DFT results

DFT-HSE06 predicts that a near-interface Ge dangling-bond defect backed by one Ge and two Si at SiO$_{2}$ on relaxed Si$_{0.75}$Ge$_{0.25}$(001) (0.9 Å into the Si0.75Ge0.25 from interface 1, total charge 0, reaction: Ge• + HCl → Ge-Cl + H) (remark: one path at one site in one model; the released atom ends up bonded, not free; an end point may not be fully relaxed; the path dips below its start; not checked against measurements) has an initial-state energy on the reaction path, measured from the bare neutral dangling bond and isolated HCl of 1.05 eV.